Computed values

We ran SOGGA on HfZn3 in Pm-3m, No. 221 and found that its C44 is 86.96 GPa, its Poisson's ratio (Voigt–Reuss–Hill average) is 0.310, its longitudinal sound speed in the polycrystalline material is 4.334 km s⁻¹, its transverse wave speed cT in a polycrystalline solid is 2.276 km s⁻¹ and its elastic-constant Debye temperature TD is 303.6 K.
We ran PET-OMAD-S (machine-learned potential) on Pb6CdTe7 in I4/mmm, No. 139 and found that its C44 is 9.07 GPa, its Poisson's ratio (Voigt–Reuss–Hill average) is 0.292, its longitudinal sound speed in the polycrystalline material is 2.898 km s⁻¹, its transverse wave speed cT in a polycrystalline solid is 1.571 km s⁻¹ and its elastic-constant Debye temperature TD is 163.5 K.
When CsBaP in P4/nmm is calculated with PET-OMat-S+D3(BJ) (machine-learned potential), the C44 is 4.61 GPa, the Poisson's ratio (Voigt–Reuss–Hill average) is 0.331, the longitudinal sound speed in the polycrystalline material is 2.713 km s⁻¹, the transverse wave speed cT in a polycrystalline solid is 1.365 km s⁻¹ and the elastic-constant Debye temperature TD is 130.4 K.
We ran PET-OMat-S (machine-learned potential) on CoCu3 in R-3m, No. 166 and found that its C44 is 48.40 GPa, its Poisson's ratio (Voigt–Reuss–Hill average) is 0.330, its longitudinal sound speed in the polycrystalline material is 5.077 km s⁻¹, its transverse wave speed cT in a polycrystalline solid is 2.557 km s⁻¹ and its elastic-constant Debye temperature TD is 377.7 K.